DFT results

compound, symmetry, theory, remark, formation energy [eV per atom]
cubic Ba2IrO6Zn, "Fm-3m, no. 225", SCAN+rVV10, -, -2.1
La2Y3ScS9, P3m1, r2SCAN, -, -2.3
Ag4La3SbO4S4, I4mm, MS2, doubtful: it includes the strain energy of another functional's geometry, -1.8
trigonal As5Ga6Sb, "P3m1, no. 156", LDA, -, -0.3
rhombohedral Hg2Pb3S4Te, "R3m, no. 160", TM, doubtful: it includes the strain energy of another functional's geometry, -0.3
Cu2CdGeTe4, I-42m, GAM, -, -0.1
Sc3Ti5N8, R-3m, PET-OMat-S (machine-learned potential), -, -1.9
Na4ZnAs2, R-3m, vdW-DF-cx, doubtful: it includes the strain energy of another functional's geometry, -0.4
LaCoNiGa5, C2/c, PBEsol, -, -0.5
TiSnZrS3Se3, R3, TPSS, doubtful: it includes the strain energy of another functional's geometry, -1.0
monoclinic NbPtSn2Te8, "P2/m, no. 10", rev-vdW-DF2, -, -0.2
tetragonal ordered Cd0.4Hg0.4Zn0.2Se, "I-4m2, no. 119", PET-MAD-S 1.6 (machine-learned potential), -, -0.6
orthorhombic Ga2Ni2Y, "Fddd, no. 70", r2SCAN, -, -0.6
monoclinic HfIrO6Sr2, "C2/m, no. 12", r2SCAN, -, -2.7
CoPdAs, P4/nmm, r2SCAN, -, -0.3
tetragonal Cs3FH2, "I4/mmm, no. 139", PET-MAD-S 1.6 (machine-learned potential), -, -1.1
rhombohedral Al9MoNiTa, "R3, no. 146", PBEsol, -, -0.2
LuGaH4F2, I4/mmm, PBEsol, -, -1.1
monoclinic HfNbPt2S8, "C2/m, no. 12", r²SCAN+SOC, doubtful: it includes the strain energy of another functional's geometry, -1.0
triclinic AsBiPbSe5, "P-1, no. 2", AM05, doubtful: it includes the strain energy of another functional's geometry, -0.2
monoclinic CaF6S, "C2/m, no. 12", PET-MAD-S 1.6 (machine-learned potential), -, -2.4
trigonal NiPdSiSr, "P-3m1, no. 164", r2SCAN, -, -0.6
tetragonal FrRb2SbTe4, "I-42m, no. 121", LAK, doubtful: it includes the strain energy of another functional's geometry, -0.8
Ag3AsSSe3, Cm, PET-OMat-S (machine-learned potential), -, -0.1
rhombohedral CuMg2O6Rh, "R3, no. 146", LDA, doubtful: it includes the strain energy of another functional's geometry, -1.7
tetragonal GeK2MgS4, "I-42m, no. 121", BLYP+D3, -, -1.4
monoclinic Au3Br6ClI2, "C2/m, no. 12", LDA, doubtful: it includes the strain energy of another functional's geometry, -0.3
hexagonal SnTa2, "P6_3/mmc, no. 194", r2SCAN, -, 0.2
tetragonal Ga2Hf2IrMn2Rh, "P-4m2, no. 115", PBEsol, -, -0.5
cubic MgSr, "Pm-3m, no. 221", PBEsol, -, -0.1
Mg2Pt5P2, P4/mmm, PBEsol, -, -0.7
orthorhombic GeSeTe3Ti, "Cmc2_1, no. 36", LDA, doubtful: it includes the strain energy of another functional's geometry, -0.5